Calculated properties

We ran PBEsol on the (110) surface of B2 NiMn in Pm-3m (10.1 Å film) and found that its WF is 4.75 eV.

We ran r2SCAN on the (11-20) surface of MnNiSeTe in P3m1 (7.8 Å film) (remark: doubtful) and found that its WF is 5.09 eV.

When ordered Sn0.75Ge0.25(0 0 1) in C2/c, No. 15 (7.9 Å film) is calculated with WC, the WF is 4.09 eV.

When Mo5As4(1 1 0) in I4/m, No. 87 (13.7 Å film) is calculated with PBE, the WF is 4.14 eV.

When Pd(0 0 1) in Fm-3m, No. 225 (3.9 Å film) is calculated with PBEsol, the WF is 5.23 eV. When Pd (fcc, Fm-3m) is measured, the work function is 4.97 eV (photoelectric).

When WSiGe(0 1 0) in Pmmn, No. 59 (16.0 Å film) is calculated with PBEsol, the WF is 4.52 eV.

We ran PBE+D3(BJ) on a 2D sheet of NbSSe in R3m, No. 160 (2 layers) (remark: doubtful) and found that its WF is 5.64 eV.

We ran PW91 on the (10-10) surface of CrTaC2 in R-3m (4.4 Å film) and found that its WF is 3.89 eV.

We ran PBEsol on Mo2C(0 1 0) in Pbcn, No. 60 (6.0 Å film) and found that its WF is 4.26 eV. Measurements on Mo2C (phase not stated) find a work function of 4.74 eV.

When orthorhombic PtSi(1 0 0) (11.2 Å film) is calculated with optB88-vdW, the WF is 5.17 eV. In experiments on PtSi (Pnma), the work function is 5.4 eV (approximate mid-value of reported values).

When α-Ti(0001) (9.3 Å film) is calculated with PBE, the WF is 4.44 eV. Experiment gives the (0001) surface of Ti (P63/mmc) a work function of 4.45 eV (hcp, (0001) face).

When PdTeSe(0 0 1) in C2/m, No. 12 (11.5 Å film) is calculated with PBE, the WF is 5.07 eV.